Calculated properties

Formula & Symmetry & System & Theory & Remark & Result \\
\hline
tetragonal magnesium mercury sulfide (MgHgS$_2$) & P-4m2 & - & HSE06 & - & strongest Raman line above 50 cm⁻¹ in HSE06 60 cm⁻¹; scattering efficiency of the strongest Raman line above 50 cm⁻¹ in HSE06 1457.6 10⁻⁹ per cm and steradian; scattering efficiency of all the Raman lines above 50 cm⁻¹, longitudinal ones aside, in HSE06 1740.6 10⁻⁹ per cm and steradian; share of the strongest Raman line in the spectrum's area, in HSE06 84 %; highest vibration at Γ, without the longitudinal shift, in HSE06 342 cm⁻¹ \\
tetragonal BeGe$_2$N$_4$Zn & I-4 & - & HSE06 & - & theoretical least direct gap 3.86 eV; theoretical band gap with spin-orbit coupling 3.86 eV; density 5.60 g/cm³; energy above competing phases 46 meV/atom \\
half-Heusler RhScTe & - & - & r2SCAN+rVV10 & - & formation energy -1.2 eV per atom \\
monoclinic lanthanum bismuth telluride (LaBi$_3$Te$_6$) & P2$_1$/m & - & r2SCAN & - & formation energy -0.7 eV per atom \\
orthorhombic strontium chromium oxide (SrCr$_{10}$O$_{15}$) & Cmce & - & r2SCAN+U & - & largest atomic moment 2.76 μB; magnetisation 0.00 T; lead of parallel spins over the best other order -72 meV per magnetic atom \\
orthorhombic N$_8$Si$_5$Sr$_2$ & Pmn2$_1$ & - & the study of doping limits (r2SCAN, against HSE06's band edges) & - & n-type doping limit below the conduction-band bottom 1.05 eV; p-type doping limit above the valence-band top 0.04 eV \\
K2HgSnSe4 & I-42m & (110) surface, atoms: as cut & HSE06, as a correction to r2SCAN+rVV10 & - & ionisation energy by HSE06 3.38 eV; electron affinity by HSE06 0.87 eV \\
cubic yttrium zinc tin sulfide (Y$_{16}$Zn$_7$SnS$_{32}$) & P-43m & (100) surface & r2SCAN & may be polar & surface energy 0.7 J/m² \\
rhombohedral copper molybdenum nitride (CuMo$_{17}$N$_{36}$) & R3m & (0001) surface & r2SCAN & - & surface energy 1.8 J/m² \\
orthorhombic strontium tin sulfide (Sr$_2$SnS$_4$) & Ama2 & - & r2SCAN & - & formation energy -1.6 eV per atom \\
Y3Tl & P63/mmc & (10-10) surface & RPBE & - & adsorption energy of COOH by RPBE -2.84 eV; adsorption energy of HCOO by RPBE -4.32 eV; adsorption energy of COOH less that of HCOO by RPBE 1.476 eV \\
triclinic Ag$_{24}$CoO$_{32}$Sb$_7$ & P1 & - & r2SCAN & - & volume 14 Å³ per atom \\
strontium lead nitride (Sr2PbN2) & P4_2/mbc, no. 135 & - & r2SCAN & - & magnetic moment 0.0 μB per atom \\
Co3FeS8 & R-3 & - & r2SCAN & - & largest atomic moment 1.06 μB; magnetisation 0.21 T; size of the spin polarisation at Fermi level 100 %; lead of parallel spins over the best other order 49 meV per magnetic atom \\
trigonal Bi$_4$Sb$_2$Se$_3$(0001) & P-3m1 & - & r2SCAN+rVV10 & - & surface energy 0.2 J/m² \\
orthorhombic magnesium zinc sulfide (MgZn$_4$S$_5$) & Cmc2$_1$ & (100) surface & r2SCAN & - & surface energy 0.5 J/m² \\